DFT results

DD-RSH-CAM gives F7 K3 Zn2 (I4/mmm, No. 139) an absorption edge at α = 10 μm⁻¹ of 12.57 eV, a R(589 nm) of 2.185 %, a 589 nm refractive index of 1.347, an extinction coefficient at 589 nm of 0.000, a 193 nm refractive index of 1.377 and an extinction coefficient at 193 nm of 0.000. HSE12s gives Co1 Mn1 Nb1 Si2 (I-4m2, No. 119) (remark: not the ground state) an electronic density of states near the Fermi level (within about 0.2 eV) of 0.240 states/eV per atom, a spin polarisation in the vicinity of the Fermi level of -23.42 % and a maximum local spin moment of 3.606 Bohr magnetons. HSE06 gives La3 Si2 Zn4 (P-62m, No. 189) a lowest optical phonon frequency at Γ (imaginary shown as negative) of 79.01 cm^-1. r²SCAN+rVV10 gives F12 Fe1 Mn3 Sn2 (C2, No. 5) a cell volume per atom of 14.6 Å^3/atom. PBEsol+D3(BJ) gives ordered Mg0.5Hg0.25Zn0.25S (Cm, No. 8) (-1.5% (010) biaxial strain) a strain energy per atom of 2.552 meV/atom and an avg. in-plane stress (+ = tension) of -1.304 GPa. PBEsol predicts that Sr4AuCu3 (Pmm2) has a ΔH_f of -0.21 eV atom⁻¹. PET-OMat-S (machine-learned potential) predicts that La2 Na1 O6 Ta1 (P2_1/c, No. 14) (strained +1.5% in shear between [010] and [001]) has a strain energy per atom of 0.575 meV/atom and a shear stress of 0.870 GPa. r²SCAN gives GaAl4As4Sb (Imm2) (-0.75% biaxial strain in the (001) plane) a cell volume per atom of 23.9 Å^3/atom. HSE06 predicts that Ca1 Ni1 Si2 (R-3m, No. 166) has an electronic density of states near the Fermi level (within about 0.2 eV) of 0.231 states/eV per atom, an average Fermi velocity of 8.462 10⁵ m/s, a relative energy E_rel (reference: Cmcm structure) of -8.84 meV/atom, a VRH Poisson's ratio of 0.257, a longitudinal wave velocity of the polycrystalline aggregate of 6.561 km/s and a shear sound speed (polycrystalline) of 3.752 km/s. PBEsol gives Ge1 Si1 Y1 (P-6m2, No. 187) (ordered P-6m2 structure with 100% unlike-atom pairs) a computed VBM–CBM gap of 0.00 eV. LAK predicts that Cd1 Se1 Sn1 Te1 (P4/mmm, No. 123) (pressurized to 3 GPa) has an electronic density of states near the Fermi level (within about 0.2 eV) of 0.145 states/eV per atom. HSE06 gives Co2LiSi (Fm-3m) a ΔH_f of -0.20 eV atom⁻¹. PBEsol predicts that ordered Hf2.5Zr0.5GaO (Amm2, No. 38) has a ΔH_f of -1.35 eV atom⁻¹. PBEsol gives Cd6 S3 Te4 Zn1 (R3m, No. 160) a ΔH_f of -0.44 eV atom⁻¹. SevenNet-0 (machine-learned potential) predicts that Mn5Ru (Amm2) has a cell volume per atom of 11.3 Å^3/atom. r²SCAN predicts that ordered AuAl0.5In0.5O2 (R-3m, No. 166) has a cell volume per atom of 12.9 Å^3/atom. MACE-MPA-0 (machine-learned potential) predicts that Co3 Fe2 Sn1 (P-3m1, No. 164) (remark: without LO-TO splitting) has an ω_max(Γ) of 246 cm^-1. r²SCAN predicts that Ag7Al (Fmmm) has a cell volume per atom of 17.0 Å^3/atom. MACE-MPA-0 (machine-learned potential) gives Zr4Ir3RhPt4Zn4 (P-43m) a lowest optical phonon frequency at Γ (imaginary shown as negative) of 19.30 cm^-1. mBEEF predicts that gadolinium(III) hydride (P6_3/mmc, No. 194) (ε_biax = +2% in the (0001) plane, all other strains zero) has an electronic density of states near the Fermi level (within about 0.2 eV) of 0.016 states/eV per atom, a maximum local spin moment of 6.846 Bohr magnetons, a strain energy per atom of 4.971 meV/atom and an avg. in-plane stress (+ = tension) of 4.111 GPa. PBEsol gives Rb2CuMnCl6 (P-3m1) a computed VBM–CBM gap of 0.00 eV. r²SCAN predicts that N1 Y5 (R-3m, No. 166) has a unit-cell parameter a of 3.538 angstrom, a c of 44.75 angstrom, a density of 4.710 g/cm3, a ⟨d_NN⟩ of 2.988 angstrom, a minimum distance from Y to its nearest neighbors of 2.439 angstrom and a maximum distance from Y to its first-shell neighbors of 3.778 angstrom. r²SCAN+rVV10 predicts that Cu3 Ga4 Pd1 Y2 (P-4m2, No. 115) has a ΔH_f of -0.58 eV atom⁻¹. PBEsol predicts that Hf2MnPt9 (P4/mmm) (spins alternating (110) planes) has a density of 19.45 g/cm3 and a ⟨d_NN⟩ of 2.776 angstrom.